Calculations on a hexagonal Ga3Pd2La(11-21) slab (space group P6/mmm) with PBEsol yield an electron work function of 3.91 eV. Calculations on tetragonal Ir4Mn (space group I4/m) with r²SCAN yield a volume of 14.0 A^3/atom. With r²SCAN, we obtain for Ba2BiO2(AsO4) (space group Cmc21) a ΔEf of -2.24 eV/atom. With r2SCAN+rVV10, we obtain for LiY2AgTe4 (space group P2/m) a calculated density of 5.89 g/cm3, a decomposition energy (negative if stable) of 6 meV/atom and an atomisation energy per atom of 4.24 eV/atom. Calculations on rhombohedral NbBa3RbO6 (space group R-3c) with r²SCAN yield a ΔEf of -2.83 eV/atom. With r²SCAN, we obtain for rhombohedral Sn7Co6Ti7 (space group R3) a modulus of rigidity of 56 GPa and a Young modulus of 144 GPa. With DD-RSH-CAM with spin-orbit coupling, we obtain for cubic Ir2OsTi2Ge2 (space group F-43m) a calculated DD-RSH-CAM minimum direct gap minus fundamental gap of 0.00 eV. Calculations on rhombohedral Ta3C (space group R-3m) with r²SCAN yield a ΔEf of -0.43 eV/atom. Calculations on orthorhombic Mo2Ta2KSi8N16 (space group Amm2) with r²SCAN yield a volume of 12.3 A^3/atom. Calculations on cubic Zn3MgSe4 (space group P-43m) with r2SCANh yield a calculated band gap of 2.72 eV. Calculations on La2BiInO7 (space group Imma) with r²SCAN yield a magnetization M of 0.00 Bohr magnetons per atom. With r2SCAN+rVV10, we obtain for cubic PtRuAs (space group Fm-3m) a calculated density of 13.00 g/cm3, an atomisation energy per atom of 5.49 eV/atom and a DOS(EF) of 0.33 per eV per atom. With r²SCAN, we obtain for hexagonal V3Ta2Si (space group P63/mmc) a calculated density of 10.32 g/cm3, a decomposition energy (negative if stable) of 36 meV/atom, an atomisation energy per atom of 6.14 eV/atom and a DOS(EF) of 0.90 per eV per atom. Calculations on monoclinic SnCs2Se3 (space group C2/m) with r²SCAN yield a ΔEf of -1.11 eV/atom. With PBEsol, we obtain for orthorhombic In2S3 (space group Pbcn) a modulus of rigidity of 26 GPa and a Young modulus of 72 GPa. Calculations on MgIr2Sn2Ge2 (space group R-3m) with a learned potential, on a structure that the potential relaxed and DFT didn't yield a volume of the MLFF-optimized structure without DFT optimization of 17.70 A^3/atom, a formation energy from a machine-learning potential on its own relaxed structure without DFT relaxation of -0.205 eV/atom and a ML-potential decomposition energy (negative if stable, structure relaxed by the potential and not by DFT) of 165 meV/atom. Calculations on rhombohedral Ti2CuN3 (space group R-3m) with r²SCAN yield a magnetization M of 0.00 Bohr magnetons per atom. Calculations on tetragonal AgAc2LiO4 (space group P4/mmm) with r²SCAN yield a volume of 16.1 A^3/atom. Calculations on monoclinic WTeSe (space group P21/m) with r2SCAN+rVV10 yield a volume of 23.9 A^3/atom. Calculations on rhombohedral Hf4In2N3 (space group R-3m) with r²SCAN yield a ΔEf of -1.34 eV/atom. Calculations on trigonal Ni3CuTe8 (space group P-3m1) with LDA yield a volume of 21.5 A^3/atom. Calculations on Cs2NiW3O12 (space group R32) with r²SCAN yield a volume of 14.4 A^3/atom. With r2SCAN+rVV10, we obtain for CsPt5IrTe2S10 (space group P2/m) a magnetization M of 0.00 Bohr magnetons per atom. With r²SCAN, we obtain for tetragonal Pt3Sc4Sb4 (space group P-4m2) a ΔEf of -1.22 eV/atom.